According to PBEsol+U, CaNiF6 [R-3] (+1.2% biaxial strain in the (11-20) plane) has an E_strained − E_unstrained of 0.594 meV/atom and an average in-plane stress (tensile positive) of 0.593 GPa.